Relaxed structures from a DFT study of interstitial H near the interface of Si3N4 on GaN(1-100)

They can include metastable forms and reference structures, such as a clean host or a free molecule. Learned potentials proposed many of the starting structures, and made any amorphous part.

A periodic cell (Ga80H19N150Si50, charge +1), relaxed in r2SCAN:
299
Lattice="12.7344 0 0 0 10.3688 0 -0.7444 -0.0573 24.4299" pbc="T T T"
Ga 4.667 2.398 0.485
Ga 10.944 2.439 0.533
Ga 7.794 2.578 0.493
N 4.546 4.459 0.543
N 1.419 9.603 0.616
Ga 1.459 2.525 0.674
N 1.29 4.57 0.707
N 7.696 4.608 0.71
N 10.839 9.69 0.69
N 10.828 4.458 0.754
Ga 1.268 7.686 0.92
Ga 10.833 7.729 0.939
Ga 4.552 7.751 0.932
N 4.736 9.692 0.858
Ga 7.705 7.72 0.97
N 7.767 9.654 0.978
N 9.342 1.946 1.548
Ga 12.535 10.332 1.53
N 3.087 1.923 1.611
N 12.538 1.917 1.56
N 6.25 1.989 1.588
Ga 2.933 5.131 1.607
Ga 9.356 0.006 1.746
Ga 6.104 5.132 1.707
Ga 12.442 5.14 1.711
N 2.913 7.084 1.745
Ga 3.023 10.331 1.65
Ga 6.22 0.049 1.809
Ga 9.291 5.138 1.763
N 6.099 7.064 1.839
N 9.274 7.076 1.876
N 12.409 7.099 1.852
Ga 12.518 2.538 3.447
N 12.523 9.715 3.423
Ga 3.018 2.555 3.463
Ga 6.178 2.568 3.474
Ga 9.339 2.553 3.462
N 2.967 4.509 3.453
N 6.126 4.507 3.516
N 12.488 4.488 3.521
N 2.974 9.693 3.476
N 9.304 4.492 3.558
Ga 2.935 7.732 3.574
Ga 6.126 7.749 3.631
Ga 12.475 7.758 3.628
N 6.165 9.71 3.592
N 9.353 9.711 3.555
Ga 9.307 7.75 3.655
N 1.396 1.927 4.372
N 4.59 1.927 4.415
N 7.759 1.929 4.415
N 10.934 1.922 4.396
Ga 1.366 5.138 4.419
Ga 4.532 5.153 4.444
Ga 1.373 10.344 4.388
Ga 10.961 10.343 4.431
Ga 10.91 5.14 4.476
Ga 7.715 5.152 4.475
N 1.351 7.095 4.48
N 4.52 7.104 4.494
N 7.709 7.101 4.529
N 10.898 7.095 4.533
Ga 4.549 10.345 4.45
Ga 7.762 10.351 4.481
Ga 1.384 2.556 6.243
N 1.373 9.697 6.228
Ga 4.571 2.568 6.271
Ga 7.749 2.564 6.279
Ga 10.934 2.55 6.267
N 1.379 4.507 6.259
N 4.551 4.518 6.276
N 7.721 4.51 6.296
N 10.91 4.499 6.301
Ga 1.361 7.739 6.307
Ga 7.719 7.746 6.349
Ga 10.904 7.736 6.35
Ga 4.538 7.75 6.324
N 4.542 9.705 6.271
N 7.751 9.7 6.287
N 10.95 9.694 6.264
Ga 6.147 -0.017 7.17
N -0.199 1.913 7.188
N 2.972 1.93 7.185
N 6.156 1.937 7.211
N 9.344 1.919 7.196
Ga -0.216 5.132 7.202
Ga 9.311 5.139 7.232
Ga 2.963 5.152 7.21
Ga 6.136 5.158 7.228
N 2.948 7.104 7.221
N 6.124 7.111 7.244
N 9.305 7.091 7.246
N 12.508 7.087 7.217
Ga -0.195 10.329 7.192
Ga 2.948 10.344 7.181
Ga 9.353 10.334 7.178
Ga 2.981 2.581 9.036
N -0.211 4.482 9.033
Ga -0.244 7.722 9.044
Ga 2.95 7.754 9.046
N -0.183 9.677 9.024
N 2.958 9.709 9.01
N 6.15 9.721 8.976
N 9.344 9.676 8.985
Ga -0.192 2.532 9.051
Ga 9.345 2.549 9.054
Ga 6.162 2.59 9.07
N 2.983 4.529 9.052
N 6.144 4.532 9.062
N 9.292 4.496 9.066
Ga 9.284 7.723 9.079
Ga 6.131 7.767 9.076
Ga 4.565 0.031 9.87
Ga 7.755 -0.02 9.874
Ga 10.91 5.092 9.949
N 10.89 7.044 9.936
N 1.35 7.089 9.942
Ga 10.935 10.286 9.91
N 1.417 1.905 9.99
N 7.76 1.942 9.998
N 10.947 1.872 9.968
N 4.553 1.989 10.007
Ga 1.377 5.13 9.961
Ga 4.575 5.174 10.014
Ga 7.709 5.153 10.043
N 4.532 7.125 9.978
N 7.692 7.104 10.036
Ga 1.395 10.321 9.993
N 7.758 9.684 11.64
N 4.615 9.778 11.641
Ga 1.294 7.735 11.744
N 10.947 9.584 11.689
Ga 1.458 2.523 11.832
Ga 10.975 2.456 11.824
N 10.901 4.398 11.752
N 1.406 4.468 11.783
Ga 10.832 7.643 11.757
Ga 4.487 7.821 11.777
Ga 7.799 2.597 11.86
Ga 4.566 2.673 11.87
N 7.66 4.549 11.904
N 4.609 4.62 11.881
Ga 7.65 7.761 11.893
N 1.431 9.691 11.853
Ga 6.226 0.052 12.541
N 6.173 1.972 12.648
N -0.302 6.961 12.628
Ga 9.36 10.146 12.619
N -0.096 1.85 12.75
Ga -0.236 4.962 12.704
N 2.854 7.105 12.7
N 9.383 1.736 12.789
Ga 9.334 4.962 12.784
Ga 2.941 5.171 12.758
N 9.27 6.944 12.765
Ga -0.23 10.245 12.751
Ga 3.137 10.336 12.762
N 6 7.372 12.934
N 3.034 1.929 12.976
Ga 6.123 5.302 13.034
H 6.164 2.148 13.655
N 3.842 9.175 14.146
H 11.961 9.895 14.138
Si 2.669 7.99 14.22
N 8.968 9.208 14.212
N -0.31 4.045 14.347
Si -0.297 7.424 14.293
N 9.3 3.888 14.37
N 3.165 4.351 14.41
Si 9.282 7.551 14.44
Si 5.455 8.563 14.351
N 6.37 9.979 14.371
Si 9.582 2.197 14.506
Si -0.107 2.384 14.454
Si 2.912 2.664 14.64
N 1.056 8.458 14.609
N 6.024 5.002 14.988
N 10.884 7.517 14.961
N 11.167 1.783 15.13
Si 7.875 10.049 15.184
N 1.401 2.152 15.393
N 0.29 6.291 15.416
H 11.17 0.855 15.54
Si 4.478 4.427 15.51
N 8.43 6.332 15.497
N 8.579 1.239 15.627
N 2.875 7.152 15.682
N 4.275 2.656 15.8
Si -0.355 4.828 15.843
N 5.579 7.582 15.751
Si 9.184 4.691 15.852
H 10.941 7.292 15.947
Si 6.767 6.315 16.022
Si 1.274 7.45 16.085
H 7.333 3.522 16.435
N 10.783 4.855 16.514
N 7.689 9.055 16.55
Si 4.195 7.123 16.675
H 6.713 8.808 16.689
N 2.232 0.119 16.892
N 8.25 3.572 16.882
N 4.261 5.378 16.973
Si 1.618 1.766 17.131
H 1.594 4.877 17.105
N 0.653 4.515 17.232
Si 8.65 1.895 17.289
Si 4.428 2.242 17.46
N 0.796 8.029 17.563
H 9.912 9.771 17.577
Si 1.04 9.729 17.841
N 6.611 6.265 17.904
Si 8.537 9.474 17.945
N 12.047 9.959 17.937
N 4.789 0.603 18.029
N 2.855 2.523 18.14
Si 10.87 5.351 18.118
N 3.844 8.11 18.067
Si 3.43 9.852 18.09
N 5.624 3.297 18.232
Si 5.371 5.096 18.224
N 7.746 0.674 18.312
N 0.24 2.014 18.271
N 10.103 2.126 18.273
N 10.906 7.046 18.3
Si 12.082 8.223 18.459
Si 11.504 1.06 18.697
Si 0.377 3.716 18.719
H 2.287 6.229 18.839
Si 6.216 0.271 19.021
N 9.336 5.14 18.972
N 8.464 8.088 18.972
N 11.584 4.234 19.245
N 2.088 9.852 19.235
Si 6.866 7.514 19.268
Si 9.969 3.529 19.396
Si 9.543 6.848 19.382
Si 3.386 7.022 19.381
N 6.041 9.003 19.418
N 4.709 5.849 19.672
Si 5.814 2.773 19.889
Si 2.757 2.879 19.856
N 1.584 4.181 19.918
H 7.502 4.383 19.895
N -0.153 8.367 20.075
H 5.292 8.924 20.101
N 11.048 0.465 20.358
N 6.031 1.18 20.505
N 4.327 3.251 20.509
Si 1.475 8.933 20.511
N 6.957 3.862 20.589
N 2.82 7.834 20.81
N 9.457 2.838 20.924
H 12.071 3.346 20.949
N 2.104 1.821 21.006
Si 4.731 4.815 21.033
N 9.955 6.879 21.012
N 6.851 7.191 21
H 10.657 6.162 21.22
Si 11.868 9.509 21.163
H 2.727 1.101 21.345
H 7.227 6.289 21.269
Si 1.744 4.989 21.465
Si 10.62 1.708 21.554
N -0.642 2.543 21.57
N 0.691 9.78 21.809
Si 8.049 3.245 21.861
N 3.362 5.177 21.896
Si 0.954 2.329 22.163
Si 5.876 1.006 22.282
N 1.181 6.401 22.372
Si 9.779 7.827 22.386
Si 6.921 8.268 22.424
H 11.57 3.912 22.471
Si 2.618 7.485 22.505
N 10.969 9.062 22.529
N 8.498 9.023 22.643
N 1.217 3.93 22.669
N 5.58 4.751 22.735
N 5.729 9.588 22.659
H 5.663 3.723 22.83
N 7.066 2.164 22.899
N 8.454 4.617 22.852
N 11.457 4.86 22.86
N 2.684 9.188 23.115
N 10.111 1.325 23.189
N 4.428 1.266 23.304
Si 0.331 5.209 23.442
Si 9.823 10.021 23.387
Si 1.201 10.082 23.388
Si 3.997 5.283 23.47
Si 4.18 9.932 23.538
N 1.016 1.391 23.569
Si 9.967 5.164 23.59
Si 7.052 5.362 23.572
N 6.846 7.029 23.639
N 9.872 6.824 23.739
N 3.773 6.929 23.661
H 0.001 6.79 24.101
H 6.967 9.858 24.423

A periodic cell (Ga80H19N150Si50, charge +1), relaxed in r2SCAN:
299
Lattice="12.7344 0 0 0 10.3688 0 -0.7444 -0.0573 24.4299" pbc="T T T"
H 7.726 9.925 -0.001
Ga 4.696 2.417 0.49
Ga 10.94 2.447 0.527
Ga 7.792 2.601 0.469
N 4.579 4.476 0.582
N 1.422 9.609 0.609
Ga 1.457 2.532 0.663
N 10.832 4.466 0.748
N 1.298 4.579 0.696
N 7.707 4.619 0.717
N 10.844 9.701 0.693
N 4.746 9.687 0.842
Ga 1.274 7.693 0.912
Ga 4.568 7.739 0.887
Ga 10.835 7.74 0.94
Ga 7.727 7.73 0.977
N 7.777 9.664 0.983
N 9.342 1.959 1.546
Ga 12.537 10.342 1.528
N 3.093 1.928 1.59
N 12.541 1.926 1.555
N 6.261 1.99 1.589
Ga 2.948 5.138 1.6
Ga 3.035 10.334 1.639
Ga 9.361 0.023 1.748
Ga 6.131 5.135 1.727
Ga 12.444 5.143 1.704
N 2.927 7.092 1.719
Ga 6.228 0.051 1.804
Ga 9.293 5.144 1.761
N 6.103 7.071 1.825
N 12.422 7.104 1.839
N 9.289 7.082 1.887
Ga 12.522 2.543 3.442
N 2.972 4.514 3.446
N 12.529 9.72 3.418
Ga 3.022 2.559 3.45
Ga 6.187 2.571 3.472
Ga 9.344 2.56 3.456
N 6.136 4.51 3.531
N 12.494 4.495 3.515
N 2.98 9.698 3.465
N 9.312 4.498 3.559
Ga 2.946 7.736 3.558
Ga 6.128 7.754 3.62
Ga 12.483 7.763 3.62
N 6.169 9.714 3.588
N 9.359 9.718 3.557
Ga 9.315 7.757 3.659
N 1.402 1.932 4.364
N 4.591 1.931 4.408
N 7.766 1.933 4.415
N 10.94 1.927 4.394
Ga 1.373 5.142 4.413
Ga 4.537 5.155 4.442
Ga 1.379 10.348 4.382
Ga 4.554 10.35 4.445
Ga 10.966 10.349 4.43
Ga 10.916 5.145 4.473
Ga 7.725 5.157 4.481
N 1.361 7.1 4.469
N 4.524 7.108 4.487
N 7.712 7.107 4.526
N 10.909 7.1 4.532
Ga 7.766 10.355 4.479
Ga 1.389 2.559 6.238
N 1.378 9.7 6.222
Ga 4.574 2.57 6.266
Ga 7.753 2.567 6.278
Ga 10.937 2.554 6.264
N 1.383 4.511 6.254
N 4.553 4.52 6.275
N 7.726 4.513 6.3
N 10.915 4.503 6.3
Ga 1.368 7.742 6.3
Ga 7.721 7.75 6.346
Ga 10.911 7.74 6.348
Ga 4.541 7.753 6.319
N 4.545 9.707 6.267
N 7.754 9.703 6.286
N 10.955 9.697 6.263
Ga 6.149 -0.015 7.167
N -0.194 1.916 7.184
N 2.975 1.932 7.182
N 6.157 1.939 7.208
N 9.348 1.921 7.194
Ga -0.211 5.135 7.2
Ga 9.316 5.141 7.233
Ga 2.966 5.154 7.209
Ga 6.138 5.16 7.228
N -0.219 7.09 7.215
N 2.951 7.107 7.218
N 6.126 7.113 7.242
N 9.309 7.094 7.243
Ga -0.19 10.331 7.189
Ga 2.951 10.346 7.178
Ga 9.356 10.337 7.176
Ga -0.19 2.533 9.048
Ga 2.983 2.581 9.033
N -0.208 4.484 9.032
Ga -0.24 7.723 9.042
Ga 2.952 7.754 9.044
N -0.18 9.678 9.022
N 2.96 9.709 9.007
N 6.151 9.722 8.975
N 9.345 9.677 8.983
Ga 6.163 2.591 9.068
Ga 9.346 2.55 9.052
N 2.985 4.529 9.052
N 6.144 4.533 9.062
N 9.294 4.497 9.067
Ga 9.286 7.724 9.078
Ga 6.131 7.768 9.075
Ga 4.566 0.03 9.87
Ga 7.756 -0.02 9.872
Ga 10.912 5.093 9.948
N 10.892 7.045 9.935
N 1.353 7.09 9.943
Ga 10.937 10.286 9.907
N 1.419 1.906 9.987
N 7.761 1.942 9.995
N 10.95 1.872 9.964
N 4.554 1.989 10.006
Ga 1.379 5.131 9.962
Ga 4.576 5.174 10.016
Ga 7.709 5.154 10.043
N 4.533 7.125 9.98
N 7.693 7.104 10.036
Ga 1.398 10.321 9.991
N 7.756 9.682 11.639
N 4.613 9.776 11.642
Ga 1.295 7.733 11.746
N 10.947 9.583 11.686
Ga 1.457 2.523 11.829
Ga 10.975 2.455 11.819
N 10.901 4.398 11.751
N 1.406 4.467 11.784
Ga 10.831 7.641 11.758
Ga 4.487 7.819 11.78
Ga 7.797 2.595 11.857
Ga 4.566 2.672 11.868
N 7.657 4.548 11.906
N 4.607 4.618 11.885
Ga 7.649 7.759 11.894
N 1.432 9.69 11.853
Ga 6.224 0.049 12.542
N 6.173 1.969 12.648
N -0.303 6.961 12.632
Ga 9.359 10.145 12.614
N -0.097 1.848 12.745
Ga -0.236 4.962 12.704
N 2.853 7.103 12.705
Ga -0.231 10.243 12.746
N 9.383 1.735 12.784
Ga 9.332 4.96 12.782
Ga 2.94 5.169 12.764
N 9.268 6.941 12.768
Ga 3.137 10.333 12.763
N 5.999 7.369 12.939
N 3.033 1.928 12.973
Ga 6.12 5.3 13.041
H 6.164 2.147 13.655
N 3.84 9.172 14.15
H 11.964 9.89 14.135
Si 2.668 7.987 14.227
N 8.968 9.206 14.206
N -0.311 4.041 14.345
Si -0.301 7.423 14.297
Si -0.109 2.379 14.45
N 9.296 3.885 14.368
N 3.158 4.35 14.419
Si 9.277 7.548 14.443
Si 5.453 8.558 14.358
N 6.368 9.975 14.372
Si 9.581 2.195 14.5
Si 2.91 2.66 14.636
N 1.055 8.454 14.617
N 6.014 5.001 15
N 10.879 7.513 14.966
N 11.165 1.779 15.125
Si 7.875 10.046 15.178
N 1.4 2.139 15.388
N 0.285 6.288 15.42
H 11.167 0.851 15.532
Si 4.47 4.423 15.523
N 8.421 6.327 15.506
N 8.579 1.236 15.62
N 2.876 7.15 15.69
N 4.275 2.646 15.791
Si -0.362 4.824 15.841
N 5.575 7.579 15.764
Si 9.178 4.687 15.851
Si 6.758 6.308 16.037
H 10.936 7.284 15.951
Si 1.273 7.443 16.089
H 7.323 3.528 16.469
N 10.777 4.852 16.511
N 7.693 9.047 16.54
Si 4.191 7.116 16.69
H 6.718 8.802 16.684
N 2.238 0.106 16.899
N 8.253 3.567 16.887
N 4.253 5.371 16.996
Si 1.616 1.754 17.122
H 1.588 4.865 17.102
N 0.646 4.504 17.226
Si 8.653 1.888 17.281
Si 4.432 2.229 17.447
N 0.8 8.019 17.572
H 9.919 9.766 17.56
Si 1.045 9.718 17.847
N 6.586 6.262 17.936
Si 8.545 9.467 17.932
N 12.053 9.951 17.941
N 4.793 0.597 18.036
N 2.854 2.514 18.12
Si 10.858 5.35 18.115
N 3.849 8.093 18.088
Si 3.438 9.838 18.102
N 5.639 3.286 18.204
N 7.752 0.666 18.296
N 0.24 2.005 18.272
N 10.103 2.121 18.268
Si 5.347 5.09 18.265
N 10.903 7.043 18.297
Si 12.082 8.215 18.459
Si 11.498 1.052 18.698
Si 0.362 3.709 18.711
H 2.3 6.223 18.838
Si 6.232 0.261 19.019
N 9.325 5.145 18.973
N 8.466 8.087 18.961
N 11.571 4.232 19.24
N 2.094 9.845 19.244
Si 6.872 7.518 19.28
Si 9.945 3.528 19.39
Si 9.542 6.851 19.385
Si 3.403 6.99 19.403
N 6.042 9.001 19.416
Si 5.818 2.737 19.849
Si 2.765 2.874 19.824
N 4.69 5.803 19.758
N 1.589 4.183 19.896
H 7.426 4.437 19.934
N -0.157 8.354 20.078
H 5.314 8.93 20.122
N 11.019 0.44 20.35
N 6.084 1.175 20.502
N 4.342 3.211 20.454
Si 1.468 8.915 20.503
N 6.865 3.909 20.614
N 2.821 7.809 20.816
N 9.386 2.831 20.901
H 12.006 3.376 20.94
N 2.099 1.863 21.02
N 9.961 6.896 21.011
N 6.872 7.218 21.008
Si 4.918 4.714 21.117
H 10.659 6.177 21.226
Si 11.857 9.502 21.162
H 7.191 6.303 21.296
H 2.695 1.117 21.351
Si 10.56 1.7 21.53
N 12.032 2.534 21.504
Si 1.702 4.954 21.451
N 0.69 9.774 21.8
Si 8 3.258 21.886
N 3.348 4.732 22.025
Si 0.873 2.317 22.13
H 3.318 3.712 22.157
Si 5.896 1.026 22.29
N 1.248 6.373 22.358
Si 9.775 7.839 22.389
Si 6.93 8.281 22.44
H 11.535 3.95 22.45
Si 2.598 7.541 22.515
N 10.979 9.062 22.541
N 1.098 3.918 22.629
N 8.506 9.047 22.636
N 5.595 4.867 22.726
N 5.732 9.605 22.66
N 8.442 4.63 22.848
N 11.432 4.892 22.844
N 7.106 2.13 22.912
N 2.682 9.217 23.111
N 10.11 1.33 23.182
N 4.424 1.288 23.293
Si 0.309 5.215 23.44
Si 9.826 10.029 23.389
Si 1.184 10.095 23.383
N 0.965 1.398 23.547
Si 4.112 5.27 23.509
Si 4.19 9.956 23.531
Si 9.943 5.179 23.587
Si 7.013 5.362 23.554
N 3.742 6.898 23.595
N 9.871 6.839 23.742
N 6.887 7.054 23.658
H 0.012 6.793 24.073

A periodic cell (Ga80H19N150Si50, charge +1), relaxed in r2SCAN:
299
Lattice="12.7344 0 0 0 10.3688 0 -0.7444 -0.0573 24.4299" pbc="T T T"
H 7.713 9.909 -0.002
Ga 4.703 2.406 0.473
Ga 10.935 2.433 0.531
Ga 7.791 2.584 0.456
N 4.549 4.466 0.518
N 1.416 9.596 0.615
Ga 1.444 2.496 0.7
N 10.839 4.45 0.742
N 1.305 4.567 0.687
N 7.696 4.6 0.7
N 10.84 9.682 0.693
Ga 4.563 7.748 0.935
Ga 10.831 7.718 0.934
N 4.737 9.687 0.858
Ga 1.275 7.692 0.953
Ga 7.718 7.71 0.969
N 7.77 9.646 0.983
N 9.339 1.943 1.544
Ga 12.525 10.321 1.536
N 3.093 1.922 1.602
N 12.532 1.907 1.567
N 6.26 1.983 1.587
Ga 2.957 5.129 1.6
Ga 9.354 0.005 1.745
Ga 6.115 5.12 1.699
Ga 9.284 5.127 1.745
Ga 12.442 5.129 1.71
N 2.917 7.08 1.746
Ga 3.037 10.33 1.652
Ga 6.226 0.045 1.807
N 6.104 7.055 1.837
N 9.285 7.066 1.879
N 12.416 7.091 1.851
N 2.97 4.504 3.446
N 12.525 9.707 3.425
Ga 9.338 2.547 3.453
Ga 12.517 2.53 3.455
Ga 3.023 2.55 3.46
Ga 6.184 2.563 3.469
N 6.128 4.5 3.514
N 9.308 4.486 3.548
N 12.493 4.481 3.517
N 2.976 9.689 3.475
Ga 2.94 7.728 3.58
Ga 6.13 7.742 3.627
Ga 12.475 7.751 3.633
N 6.167 9.703 3.591
N 9.355 9.704 3.555
Ga 9.311 7.743 3.653
N 1.399 1.922 4.371
N 4.592 1.921 4.412
N 7.762 1.923 4.414
N 10.933 1.915 4.397
Ga 1.371 5.132 4.417
Ga 4.537 5.146 4.441
Ga 1.375 10.338 4.389
Ga 10.959 10.337 4.433
Ga 7.719 5.145 4.47
Ga 10.908 5.133 4.471
N 1.354 7.089 4.48
N 4.523 7.098 4.494
N 7.712 7.095 4.528
N 10.901 7.087 4.535
Ga 4.553 10.34 4.451
Ga 7.764 10.344 4.48
Ga 1.386 2.55 6.244
N 1.374 9.691 6.228
Ga 10.933 2.544 6.268
Ga 4.572 2.561 6.27
Ga 7.749 2.557 6.277
N 1.38 4.502 6.257
N 4.551 4.512 6.274
N 7.722 4.504 6.293
N 10.911 4.493 6.298
Ga 1.363 7.733 6.31
Ga 4.539 7.744 6.325
Ga 7.72 7.74 6.348
N 4.542 9.699 6.271
N 7.751 9.693 6.287
N 10.951 9.687 6.265
Ga 10.905 7.73 6.351
N -0.198 1.908 7.187
N 2.973 1.924 7.185
N 6.156 1.931 7.21
N 9.344 1.912 7.196
Ga -0.216 5.126 7.201
Ga 2.964 5.146 7.211
Ga 9.311 5.132 7.231
Ga 6.137 5.151 7.228
N 2.949 7.098 7.222
N 6.124 7.104 7.244
N 9.305 7.084 7.247
N 12.509 7.081 7.219
Ga -0.195 10.323 7.193
Ga 2.948 10.338 7.182
Ga 6.148 10.346 7.17
Ga 9.352 10.328 7.179
Ga 2.98 2.575 9.037
N -0.211 4.476 9.033
Ga -0.245 7.716 9.046
Ga 2.95 7.747 9.048
N -0.184 9.671 9.025
N 2.957 9.702 9.01
N 6.148 9.715 8.977
N 9.342 9.67 8.985
Ga -0.193 2.526 9.052
Ga 9.343 2.543 9.054
Ga 6.161 2.584 9.07
N 2.982 4.522 9.053
N 6.142 4.526 9.062
N 9.291 4.49 9.065
Ga 9.282 7.717 9.081
Ga 6.13 7.761 9.078
Ga 4.564 0.024 9.872
Ga 10.909 5.086 9.949
N 10.889 7.038 9.938
N 1.349 7.083 9.945
Ga 7.753 10.342 9.875
Ga 10.933 10.28 9.91
N 1.416 1.899 9.991
N 7.759 1.936 9.998
N 10.946 1.866 9.968
N 4.552 1.983 10.009
Ga 1.376 5.124 9.963
Ga 7.706 5.147 10.044
Ga 4.574 5.167 10.017
N 4.531 7.118 9.981
N 7.691 7.097 10.038
Ga 1.394 10.314 9.995
N 7.754 9.677 11.641
N 4.611 9.771 11.643
Ga 1.292 7.729 11.748
N 10.944 9.578 11.69
Ga 10.972 2.45 11.824
Ga 1.455 2.517 11.834
N 10.898 4.392 11.752
N 1.403 4.462 11.785
Ga 10.828 7.637 11.76
Ga 4.484 7.814 11.781
Ga 7.795 2.59 11.86
Ga 4.563 2.667 11.872
N 7.655 4.542 11.906
N 4.605 4.613 11.884
Ga 7.646 7.754 11.896
N 1.428 9.685 11.855
Ga 6.221 0.044 12.543
N 6.17 1.965 12.649
N -0.306 6.956 12.633
Ga 9.356 10.14 12.619
N -0.099 1.843 12.75
Ga -0.239 4.957 12.705
N 2.85 7.099 12.706
N 9.38 1.73 12.788
Ga 9.33 4.956 12.784
Ga 2.938 5.165 12.763
N 9.266 6.938 12.768
Ga -0.234 10.239 12.75
Ga 3.134 10.33 12.766
N 5.996 7.365 12.938
N 3.03 1.924 12.978
Ga 6.118 5.296 13.042
H 6.162 2.141 13.656
N 3.837 9.169 14.15
H 11.958 9.885 14.137
Si 2.666 7.983 14.228
N 8.963 9.202 14.211
N -0.315 4.038 14.348
Si -0.302 7.42 14.298
N 9.295 3.882 14.37
N 3.159 4.347 14.418
Si 9.275 7.544 14.443
Si 5.449 8.556 14.358
N 6.364 9.972 14.372
Si 9.577 2.191 14.505
Si -0.112 2.377 14.455
Si 2.908 2.659 14.643
N 1.052 8.452 14.617
N 6.015 4.997 14.997
N 10.878 7.511 14.965
N 11.162 1.775 15.129
Si 7.87 10.043 15.182
N 1.396 2.143 15.394
N 0.283 6.285 15.42
H 11.164 0.846 15.535
Si 4.47 4.422 15.523
N 8.421 6.325 15.501
N 8.572 1.234 15.624
N 2.872 7.147 15.691
N 4.267 2.649 15.804
Si -0.365 4.823 15.842
N 5.571 7.576 15.76
Si 9.175 4.685 15.852
Si 6.759 6.309 16.034
H 10.934 7.287 15.952
Si 1.269 7.442 16.091
H 7.32 3.524 16.449
N 10.774 4.847 16.515
N 7.684 9.049 16.547
Si 4.19 7.113 16.689
H 6.708 8.804 16.688
N 2.228 0.108 16.899
N 8.243 3.567 16.884
N 4.255 5.37 16.991
Si 1.613 1.754 17.129
H 1.588 4.865 17.104
N 0.645 4.509 17.23
Si 8.639 1.888 17.285
Si 4.421 2.238 17.464
N 0.794 8.016 17.573
H 9.904 9.773 17.574
Si 1.037 9.716 17.848
N 6.6 6.26 17.913
Si 8.53 9.471 17.943
N 12.043 9.946 17.943
N 4.778 0.599 18.032
N 2.841 2.524 18.138
Si 10.854 5.343 18.119
N 3.838 8.092 18.085
Si 3.431 9.839 18.1
N 5.618 3.287 18.233
N 7.737 0.671 18.305
N 0.23 2.002 18.268
N 10.092 2.117 18.27
Si 5.362 5.089 18.254
N 10.9 7.036 18.304
Si 12.078 8.21 18.465
Si 11.49 1.05 18.691
Si 0.354 3.702 18.704
H 2.305 6.204 18.863
Si 6.211 0.272 19.024
N 9.325 5.135 18.974
N 8.461 8.085 18.966
N 11.568 4.22 19.243
N 2.087 9.844 19.241
Si 6.861 7.513 19.273
Si 9.946 3.52 19.397
Si 9.53 6.843 19.386
Si 3.41 6.992 19.406
N 6.038 9.005 19.407
N 4.724 5.825 19.721
Si 2.759 2.88 19.85
Si 5.798 2.761 19.893
N 1.543 4.16 19.933
H 7.489 4.368 19.897
N -0.156 8.36 20.083
H 5.328 8.931 20.131
N 11.046 0.466 20.36
N 6.025 1.171 20.509
N 4.31 3.239 20.5
Si 1.471 8.925 20.511
N 6.943 3.845 20.587
N 2.801 7.81 20.82
N 9.439 2.83 20.924
H 12.065 3.326 20.892
N 2.105 1.803 20.992
N 9.971 6.885 21.007
N 6.869 7.218 21
Si 4.777 4.767 21.119
H 10.681 6.176 21.204
Si 11.861 9.506 21.164
H 2.746 1.101 21.336
H 6.998 6.259 21.286
Si 1.752 5.022 21.42
Si 10.596 1.705 21.55
N -0.656 2.555 21.555
N 0.687 9.795 21.805
Si 8.017 3.235 21.874
N 3.336 5.12 21.92
Si 0.908 2.227 22.111
Si 5.888 1.011 22.292
N 1.171 6.374 22.38
Si 9.78 7.823 22.385
Si 6.932 8.262 22.438
H 11.589 3.885 22.475
Si 2.623 7.491 22.517
N 10.979 9.053 22.535
N 8.511 9.028 22.64
N 1.22 3.879 22.673
N 5.59 4.853 22.684
N 5.734 9.586 22.669
N 11.463 4.842 22.843
N 7.116 2.104 22.907
N 8.453 4.602 22.852
N 2.681 9.196 23.109
N 10.141 1.317 23.193
H 2.067 3.803 23.229
N 4.423 1.261 23.302
Si 4.106 5.309 23.44
Si 9.829 10.016 23.387
Si 1.199 10.07 23.392
Si 0.274 5.283 23.474
Si 7.004 5.334 23.527
Si 4.189 9.929 23.538
N 1.007 1.387 23.567
Si 9.955 5.151 23.573
N 9.907 6.814 23.73
N 3.753 6.938 23.666
N 6.897 7.029 23.65
H -0.05 6.768 24.127
